Computed values

1. Cs3Ag7 in Cmmm: isotropic Eliashberg theory in r2SCAN isotropic Eliashberg Tc (r2SCAN, SOC-corrected where applicable) 0.0 K
2. NbMoO4 in Cmmm: r2SCAN incompressibility 222 GPa
3. Pb5Te6 in C2/m: Ziman's formula (on r2SCAN's electron-phonon coupling, with PBEsol's spin-orbit correction) phonon-limited TCR at 300 K (r2SCAN, including any SOC correction) 0.337 % per K
4. Y3Pt in Pnma, (110) surface: r2SCAN WF 3.34 eV
5. Ag2BeGeO4 in I-4: r2SCAN absolute ratio of negative- to positive-Grüneisen mode contributions to thermal expansion at 300 K, calculated with r²SCAN 0.00 %, mean linear thermal expansion coefficient at 300 K within the full quasi-harmonic approximation (r2SCAN) 8.8 ×10⁻⁶ K⁻¹, r2SCAN-calculated strength of the thermoelastic relaxation at 300 K 9.12 parts per thousand
6. K2NiP2 in Cmcm, plane: (0 0 1), donors: 5, acceptors: 5, bias: 0.3, permittivity: 3.2: Kwant, on bands from HSE06 with spin-orbit coupling (remark: with a chosen permittivity of 3.2) J_tunnel at 0.3 V reverse bias 0.94 log₁₀ of A/cm²
7. Fe6BP in P2_1/m: r2SCAN crystallographic density Dx 7.22 g cm⁻³, energy relative to competing phases 52 meV per atom, cohesive energy 4.87 eV atom⁻¹, DOS at EF 0.56 per eV per atom
8. VTc2Si in Fm-3m: r2SCAN total magnetic moment per atom 0.00 μ_B/atom